{"compound": "Zn3ScGaO6 (11-20) surface", "space_group": "R3m", "method": "r2SCAN meta-GGA", "surface energy γ [J/m2]": 1.24}
{"compound": "La3B2N4", "space_group": "Immm", "method": "r2SCAN meta-GGA", "electrical resistivity at 300 K [micro-ohm cm]": 31.8}
{"compound": "Ga4SiSb2Te", "space_group": "I-42m", "method": "r²SCAN+rVV10", "volume per atom [A^3/atom]": 27.0}
{"compound": "BaSnS3", "space_group": "Pnma", "method": "r²SCAN+rVV10", "modulus of rigidity (G) [GPa]": 30, "elastic modulus [GPa]": 76}
{"compound": "ZnAs", "space_group": "Pbca", "method": "r2SCAN meta-GGA", "high-frequency dielectric constant ε_∞": 16.49, "frequency of the softest optical mode at the Brillouin-zone center [cm^-1]": 58, "maximum phonon frequency ω_max at Γ (with NAC) [cm^-1]": 260, "mean infrared-active phonon frequency [cm^-1]": 113}
{"compound": "Li2HfN2", "space_group": "P-3m1", "system": "bands: hse06, direction: fastest, kelvin: 300, field: 100, length: 50, alpha: 0.91", "method": "ensemble Monte Carlo (on r²SCAN's valleys corrected by HSE06, with an input set by hand)", "remark": "with an input chosen by hand", "electron mobility parallel to the electric field (Monte Carlo) [cm² V⁻¹ s⁻¹]": 59}
{"compound": "AgMn4Se8", "space_group": "F-43m", "method": "r2SCAN meta-GGA", "net spin moment [Bohr magnetons per atom]": 1.00}
{"compound": "Ba2SrUO6", "space_group": "P2_1/c", "measured": "Ba2SrUO6 (perovskite type): formation enthalpy -3257.3 kJ/mol, or -3.376 eV/atom (298.15 K, solution calorimetry)", "method": "r²SCANh", "formation enthalpy [eV atom⁻¹]": -3.38}